monoclinic tungsten trioxide-type WO<sub>3</sub>(001) with a CuAu(101) overlayer | r2SCAN+rVV10 (remark: this method failed a lab check: a work of adhesion's change between two substrates) | ideal work of separation: 0.66 J/m² | work of adhesion (capped at twice the metal surface energy): 0.66 J/m² | Young contact angle θ<sub>Y</sub>: 122 degrees
Al<sub>2</sub>O<sub>3</sub> covered by crystalline W<sub>3</sub>Au | r2SCAN with HSE06 band edges (remark: a learned potential made the glass; doubtful) | Schottky barrier height for holes: 3.619 eV